{"formula": "Cu(110) (clean surface)", "case": "Mo atom (in Cl4Mo; bonded to 4 Cl, and to 5 Cu of the surface) of the adsorbed product of the step MoCl5 → MoCl4* + Cl*, θ = 0.93 nm⁻²", "xc": "r2SCAN on r2SCAN+rVV10 geometries", "remark": "the product may have lower forms", "Q_Bader of Mo (ground state) [e]": 1.22, "Bader charge of Mo with the core hole (hole charge included) [e]": 0.95, "ground-state μ_spin(Mo) [μB]": 2.39, "spin moment on the molybdenum atom in the core-hole final state [μB]": 2.16, "ΔN_Bader of the adsorbate (core-hole state minus ground state, overestimates charge transfer)": 1.10}
{"formula": "amorphous InGaZnO4 with a surface OH density of 6.9 nm⁻²", "case": "Mo atom (in F4HMoO; bonded to 4 F and O, and to 2 O of the surface) of the adsorbed product of the step O-MoF5* + H2O → O-MoF4(OH)* + HF (earlier: MoF6 binds at O-H and loses F as HF), θ = 0.86 nm⁻²", "xc": "r2SCAN on r2SCAN+rVV10 geometries", "remark": "one small patch, and a learned potential made the glass; the surface is metastable, as it has a lower form; the product may have lower forms", "Q_Bader of Mo (ground state) [e]": 3.02}
{"formula": "extra molybdenum atom in CH2-bridged organosilicate glass (SiCOH) with a CH2 bridge fraction of 0.25", "case": "total charge 0, sample mean over the set of cells", "xc": "r²SCAN", "remark": "the glass is a bond-switching model", "Bader charge of Mo at the transition state of migration [e]": 0.81, "host strain energy at the saddle point of the hop [eV]": 5.08}
{"formula": "bare (100)-oriented silicon surface with asymmetric dimers in a primitive (2×2) pattern", "case": "Mo atom (bonded to 2 O and 2 Cl) of intact adsorbed MoO2Cl2, θ = 0.85 nm⁻²", "xc": "r2SCAN on r2SCAN+rVV10 geometries", "remark": "at best metastable, as a reacted form is lower", "Q_Bader of Mo (ground state) [e]": 1.96, "ground-state μ_spin(Mo) [μB]": 1.60}